Computed values

Q: What does DFT (r2SCAN) give for a free-standing 0.62 nm diameter [111] nanowire of zirconium nitride (Fm-3m) (20 atoms per repeat, as Zr10N10) (remark: magnetic here, unlike the bulk, perhaps spuriously)?
A: The density of states at the Fermi level (broadened, with the Fermi level inside its gap) is 0.0192 states/(eV atom).

Q: What does LDA on PBEsol geometries give for randomly placed Ge atoms on Si sites in cobalt disilicide (Fm-3m) (12.1 per 100 lattice sites, or 18% of the Si sites)?
A: The density of states at the Fermi level is 0.33 states/(eV atom).